compound & space group & theory & electronic permittivity & ionic permittivity & refractive index & birefringence & reflectance below the gap & electronic polarisability [Å³ per formula unit] \\
\hline
Er2 S4 Zn1 & Pnma, #62 & r²SCAN & 5.50 & 7.76 & 2.34 & 0.016 & 0.162 & 23.4 \\